Task: estimate the WC result for ordered Mg0.25Zn0.75Se0.75Te0.25 (P3m1, No. 156).
Answer: directional harmonic mean hole mass ⟨1/m_h*⟩⁻¹ 0.259 m_0

Q: What does HSE06 give for ordered Na1.5Li0.5SrSe2 (Cm, No. 8)?
A: The directional harmonic mean hole mass ⟨1/m_h*⟩⁻¹ is 0.688 m_0, the polycrystalline shear modulus in the Voigt-Reuss-Hill approximation is 19.06 GPa, the Hill Young's modulus E_H is 47.53 GPa, the max. Γ phonon freq. (computed cell) is 304.0 1/cm, the enthalpy of mixing ΔH_mix from the P-3m1 end members Li2SrSe2 and Na2SrSe2 is 15.48 meV atom⁻¹ and the ν_VRH is 0.247.

Q: What does AM05 give for KLi6AsO6 (R-3m, No. 166)?
A: The directional harmonic mean hole mass ⟨1/m_h*⟩⁻¹ is 1.694 m_0.

Task: estimate the optB88-vdW result for Cu3VS3Te (R3m, No. 160).
Answer: directional harmonic mean hole mass ⟨1/m_h*⟩⁻¹ 0.593 m_0